{"formula": "ordered InSb0.5As0.5", "sg": "P-4m2", "xc": "r²SCAN+rVV10", "imaginary part of the interband dielectric function at 3 eV": 11, "imaginary part of the interband dielectric function at 5 eV": 9.8}